r2SCAN+rVV10 predicts that a top Al atom (originally bonded to 6 F) carrying 1 NMe3 on six-coordinate site of α-AlF₃(011̄2) (lateral cell area of 1.92 nm²) (remark: a state may be metastable) has a Bader charge of the Al atom of 2.64 e, a total Bader charge of the ligands of 0.09 e, an outward displacement of the Al atom of 0.00 Å, a length of the Al atom's shortest bond to the surface of 1.74 Å and a number of the Al atom's remaining bonds to the surface of 5.
r2SCAN+rVV10 gives a neutral Al atom on Ga's site in clean GaAs(110) with its in-plane lattice constants changed by +3.0% (1.44 nm² slab cell) a Bader charge of the Al atom (in the top atomic layer) of 1.91 e, a Bader charge of the Al atom (in the second atomic layer) of 2.05 e, a Bader charge of the Al atom (in the third atomic layer) of 2.05 e, a Bader charge of the Al atom (in the fourth atomic layer) of 2.07 e and a Bader charge of the Al atom (in the sixth atomic layer) of 2.06 e.